Rb<sub>2</sub>NbCl<sub>6</sub> (space group Fm-3m), with the lattice vectors of Rb<sub>2</sub>NbBr<sub>6</sub> by DFT-PBEsol → compression modulus 4 GPa
K<sub>4</sub>ThO<sub>4</sub> (space group C2/m) by HSE03 → compression modulus 30 GPa
CuSn<sub>2</sub> (space group Fm-3m), with the lattice vectors of IrSn<sub>2</sub> by HSE12s → compression modulus 88 GPa
La<sub>5</sub>Sb<sub>4</sub>As (space group Immm) by SevenNet-0 (machine-learned potential) → compression modulus 51 GPa
Y<sub>3</sub>BiO<sub>6</sub> (space group R-3) by MACE-MPA-0 (machine-learned potential) → compression modulus 124 GPa
RbCrVCl<sub>6</sub> (space group P-31m) by PET-OMat-S (machine-learned potential) → compression modulus 18 GPa
W<sub>3</sub>SiC (space group Cmcm) by DFT-PBEsol → compression modulus 285 GPa
CoCu<sub>6</sub>Al<sub>7</sub> (space group P2/m) by MACE-MPA-0 (machine-learned potential) → compression modulus 116 GPa
Sc4GeSe3 (space group Cmmm) by HISS → compression modulus 87 GPa
La<sub>2</sub>AgSi<sub>2</sub> (space group C2/m) by PET-OMAD-S (machine-learned potential) → compression modulus 67 GPa
InAlAsSb (space group Pmc2<sub>1</sub>), with the lattice vectors of InAlPSb by DFT-r2SCAN → compression modulus 72 GPa
SbI<sub>3</sub> (antimony triiodide) (space group P-31m) by r2SCAN+rVV10 → compression modulus 12 GPa
FeCoAl<sub>2</sub> (space group I4<sub>1</sub>/amd) by DFT-PBEsol → compression modulus 193 GPa
Ti<sub>6</sub>In<sub>2</sub>O (space group Fm-3m) by MACE-MPA-0 (machine-learned potential) → compression modulus 129 GPa
zinc manganese tungsten oxide Zn₂MnWO₆ (space group P2₁/c) by PET-OMat-S (machine-learned potential) → compression modulus 141 GPa
Ba<sub>2</sub>AlSbO<sub>6</sub> (space group Fm-3m) by MACE-MPA-0 (machine-learned potential) → compression modulus 144 GPa